Mg3CdTe4 [P-43m], O on Te's site, an ordered alloy
functional: r2SCAN+rVV10
d_min(O–Mg), q = +1: 1.93 Å
displacement of O from the lattice site in charge state +1: 0.59 Å

amorphous In-Ga mixed oxide with a molar In-to-Ga ratio of 1:2, H atom (neighbours In at 1.77 Å (which has 5 O); nearest O at 2.38 and 2.50 Å) at interstitial H (charge -1; as H on metal; nearest metals In at 1.8 Å, Ga at 2.3 Å, Ga at 2.5 Å, In at 3.0 Å and In at 3.1 Å)
functional: HSE06 on r2SCAN geometries
remark: such values missed their lab check, which had only other elements; a learned potential made the glass; usually not the lowest form at this charge
²H quadrupole coupling constant C_Q: 0.057 MHz
quadrupolar asymmetry parameter ηQ: 0.05